r2SCAN+rVV10 gives Bi2Sn2Te5 (P-3m1) a Pugh ratio (K/G) of 1.54, a longitudinal wave speed c_L of 3.00 km/s, a transverse sound velocity of 1.77 km/s, an average speed of sound of 1.96 km/s, a characteristic Debye temperature Θ of 181 K and a minimum phonon thermal conductivity of 0.35 W/mK.

DFT-r2SCAN gives Tb2S3 (Pnma) a Pugh ratio (K/G) of 1.87, a longitudinal wave speed c_L of 4.82 km/s, a transverse sound velocity of 2.69 km/s, an average speed of sound of 2.99 km/s, a characteristic Debye temperature Θ of 319 K and a minimum phonon thermal conductivity of 0.73 W/mK.

DFT-r2SCAN gives MgB2O4 (C2/c) a Pugh ratio (K/G) of 1.63, a longitudinal wave speed c_L of 9.51 km/s, a transverse sound velocity of 5.52 km/s, an average speed of sound of 6.13 km/s, a characteristic Debye temperature Θ of 919 K and a minimum phonon thermal conductivity of 2.9 W/mK.

r2SCAN+rVV10 gives La3ZnO (Imma) (remark: metallic, and in good metals electrons carry most of the heat) a Pugh ratio (K/G) of 2.72, a longitudinal wave speed c_L of 3.91 km/s, a transverse sound velocity of 1.94 km/s, an average speed of sound of 2.18 km/s, a characteristic Debye temperature Θ of 222 K and a minimum phonon thermal conductivity of 0.51 W/mK.

DFT-r2SCAN predicts that Cu4GaSn (Cmcm) (remark: metallic, and in good metals electrons carry most of the heat) has a Pugh ratio (K/G) of 2.60, a longitudinal wave speed c_L of 4.63 km/s, a transverse sound velocity of 2.33 km/s, an average speed of sound of 2.61 km/s, a characteristic Debye temperature Θ of 321 K and a minimum phonon thermal conductivity of 0.88 W/mK.

DFT-r2SCAN gives SrGa2O4 (P2_1) a Pugh ratio (K/G) of 1.88, a longitudinal wave speed c_L of 5.11 km/s, a transverse sound velocity of 2.85 km/s, an average speed of sound of 3.18 km/s, a characteristic Debye temperature Θ of 388 K and a minimum phonon thermal conductivity of 1.0 W/mK.

DFT-r2SCAN gives Rb2B12H12 (Fm-3) a Pugh ratio (K/G) of 1.98, a longitudinal wave speed c_L of 3.52 km/s, a transverse sound velocity of 1.93 km/s, an average speed of sound of 2.16 km/s, a characteristic Debye temperature Θ of 278 K and a minimum phonon thermal conductivity of 0.77 W/mK.

DFT-r2SCAN gives Pd2CuGa (I4/mmm) (remark: metallic, and in good metals electrons carry most of the heat) a Pugh ratio (K/G) of 2.94, a longitudinal wave speed c_L of 4.92 km/s, a transverse sound velocity of 2.38 km/s, an average speed of sound of 2.68 km/s, a characteristic Debye temperature Θ of 333 K and a minimum phonon thermal conductivity of 0.94 W/mK.

DFT-r2SCAN gives Nb2W6Mo3 (C2/m) (remark: metallic, and in good metals electrons carry most of the heat) a Pugh ratio (K/G) of 2.20, a longitudinal wave speed c_L of 5.50 km/s, a transverse sound velocity of 2.92 km/s, an average speed of sound of 3.27 km/s, a characteristic Debye temperature Θ of 385 K and a minimum phonon thermal conductivity of 0.99 W/mK.

DFT-r2SCAN gives MnAl2Se2S2 (C2) a Pugh ratio (K/G) of 1.86, a longitudinal wave speed c_L of 4.67 km/s, a transverse sound velocity of 2.61 km/s, an average speed of sound of 2.91 km/s, a characteristic Debye temperature Θ of 302 K and a minimum phonon thermal conductivity of 0.67 W/mK.

DFT-r2SCAN predicts that A15 Mo3Ir (remark: metallic, and in good metals electrons carry most of the heat) has a Pugh ratio (K/G) of 2.54, a longitudinal wave speed c_L of 5.92 km/s, a transverse sound velocity of 3.01 km/s, an average speed of sound of 3.37 km/s, a characteristic Debye temperature Θ of 404 K and a minimum phonon thermal conductivity of 1.1 W/mK. Experimentally, it has a Debye temperature of 452 K (A15).

DFT-r2SCAN predicts that ZnMnCrS4 (Imma) (remark: metallic, and in good metals electrons carry most of the heat) has a Pugh ratio (K/G) of 2.82, a longitudinal wave speed c_L of 5.79 km/s, a transverse sound velocity of 2.84 km/s, an average speed of sound of 3.19 km/s, a characteristic Debye temperature Θ of 362 K and a minimum phonon thermal conductivity of 0.92 W/mK.

DFT-r2SCAN predicts that RhPt6Al (P4/mmm) (remark: metallic, and in good metals electrons carry most of the heat) has a Pugh ratio (K/G) of 3.15, a longitudinal wave speed c_L of 4.43 km/s, a transverse sound velocity of 2.09 km/s, an average speed of sound of 2.35 km/s, a characteristic Debye temperature Θ of 285 K and a minimum phonon thermal conductivity of 0.79 W/mK.

DFT-r2SCAN gives La3Ag4Al2 (C2/m) (remark: metallic, and in good metals electrons carry most of the heat) a Pugh ratio (K/G) of 3.32, a longitudinal wave speed c_L of 3.57 km/s, a transverse sound velocity of 1.65 km/s, an average speed of sound of 1.86 km/s, a characteristic Debye temperature Θ of 191 K and a minimum phonon thermal conductivity of 0.45 W/mK.

r2SCAN+U gives Li4PbMnO6 (C2) a Pugh ratio (K/G) of 1.94, a longitudinal wave speed c_L of 5.35 km/s, a transverse sound velocity of 2.96 km/s, an average speed of sound of 3.29 km/s, a characteristic Debye temperature Θ of 460 K and a minimum phonon thermal conductivity of 1.4 W/mK.

DFT-r2SCAN gives Sc4Co2NiGa (R-3m) (remark: metallic, and in good metals electrons carry most of the heat) a Pugh ratio (K/G) of 1.54, a longitudinal wave speed c_L of 5.86 km/s, a transverse sound velocity of 3.46 km/s, an average speed of sound of 3.83 km/s, a characteristic Debye temperature Θ of 447 K and a minimum phonon thermal conductivity of 1.1 W/mK.

DFT-r2SCAN gives Ti2Ni2AlBi (I-42d) a Pugh ratio (K/G) of 1.74, a longitudinal wave speed c_L of 5.54 km/s, a transverse sound velocity of 3.16 km/s, an average speed of sound of 3.51 km/s, a characteristic Debye temperature Θ of 408 K and a minimum phonon thermal conductivity of 1.0 W/mK.

DFT-r2SCAN gives NdCrAsO (P4/nmm) (remark: metallic, and in good metals electrons carry most of the heat) a Pugh ratio (K/G) of 2.08, a longitudinal wave speed c_L of 4.52 km/s, a transverse sound velocity of 2.45 km/s, an average speed of sound of 2.73 km/s, a characteristic Debye temperature Θ of 310 K and a minimum phonon thermal conductivity of 0.76 W/mK.

r2SCAN+rVV10 gives C20H32CdN4O6S2 (P-1) a Pugh ratio (K/G) of 2.22, a longitudinal wave speed c_L of 3.83 km/s, a transverse sound velocity of 2.03 km/s, an average speed of sound of 2.27 km/s, a characteristic Debye temperature Θ of 329 K and a minimum phonon thermal conductivity of 1.0 W/mK.

r2SCAN+rVV10 predicts that BiSbTe (Pnma) has a Pugh ratio (K/G) of 1.54, a longitudinal wave speed c_L of 2.63 km/s, a transverse sound velocity of 1.55 km/s, an average speed of sound of 1.72 km/s, a characteristic Debye temperature Θ of 159 K and a minimum phonon thermal conductivity of 0.31 W/mK.

DFT-r2SCAN gives AuSbO4 (C2/c) a Pugh ratio (K/G) of 1.70, a longitudinal wave speed c_L of 3.36 km/s, a transverse sound velocity of 1.93 km/s, an average speed of sound of 2.14 km/s, a characteristic Debye temperature Θ of 250 K and a minimum phonon thermal conductivity of 0.62 W/mK.

r2SCAN+rVV10 predicts that K2LaP2S7 (P2_1/c) has a Pugh ratio (K/G) of 2.18, a longitudinal wave speed c_L of 3.72 km/s, a transverse sound velocity of 1.98 km/s, an average speed of sound of 2.21 km/s, a characteristic Debye temperature Θ of 224 K and a minimum phonon thermal conductivity of 0.49 W/mK.

DFT-r2SCAN gives Ta2Rh6B (Fm-3m) (remark: metallic, and in good metals electrons carry most of the heat) a Pugh ratio (K/G) of 2.39, a longitudinal wave speed c_L of 5.71 km/s, a transverse sound velocity of 2.96 km/s, an average speed of sound of 3.32 km/s, a characteristic Debye temperature Θ of 412 K and a minimum phonon thermal conductivity of 1.1 W/mK.

DFT-r2SCAN gives TiVMoZn (P4mm) (remark: metallic, and in good metals electrons carry most of the heat) a Pugh ratio (K/G) of 3.08, a longitudinal wave speed c_L of 5.46 km/s, a transverse sound velocity of 2.60 km/s, an average speed of sound of 2.92 km/s, a characteristic Debye temperature Θ of 354 K and a minimum phonon thermal conductivity of 0.98 W/mK.